Computed values

Q: What does r2SCAN+rVV10 with HSE06 band edges give for cubic GaSb (110)/orthorhombic Ta$_3$N$_5$ (001)?
A: The valence band offset ΔE$_v$ (positive if lower in Ta$_3$N$_5$) is 1.20 eV and the conduction band offset ΔE$_c$ (positive if lower in Ta$_3$N$_5$) is -0.423 eV.